low-density a-InGaZnO4 model with ρ = 4.75 g·cm⁻³, Zn atom (bonded to 4 O; 3.49 Å from the defect) at an O vacancy (charge 0; the missing O was bonded to 2 In, 1 Ga and 1 Zn; nearest metals Zn at 1.8 Å, Ga at 1.9 Å, In at 2.6 Å, In at 2.6 Å and Ga at 3.3 Å) by HSE06 on r2SCAN geometries (remark: such values missed their lab check; a learned potential made the glass) => quadrupole coupling C_Q of ⁶⁷Zn 29.6 MHz